DFT results

Calculations on the transition state of the gas-phase ligand exchange Hf(N(CH3)2)3Cp + AlCl3 → Hf(N(CH3)2)3Cl + AlCpCl2 (singlet path) with ωB97X-D3(BJ) yield a breaking Hf–C bond length of 2.51 angstrom, a breaking-bond Hf-C MBO of 1.52, a breaking Al–Cl bond length of 2.91 angstrom, a breaking-bond Al-Cl MBO of 0.17, a Hf-Cl distance (forming bond) of 2.50 angstrom and a MBO of the forming Hf–Cl bond of 0.82.
With ωB97X-D3(BJ), we obtain for the gas-phase protolysis Hf(N(CH3)2)3Cp + CH3OH → Hf(N(CH3)2)3(CH3O) + CpH a r(Hf–C) of the reacting bond in the first reactant of 2.51 angstrom, a Mayer bond order of the reacting Hf-C bond in the first reactant of 1.60, a Hirshfeld partial charge on the Hf atom of the first reactant of 0.63 e, a H–O interatomic distance for the bond undergoing reaction in the second reactant of 0.96 angstrom and a Mayer bond order of the reacting H-O bond in the second reactant of 0.98.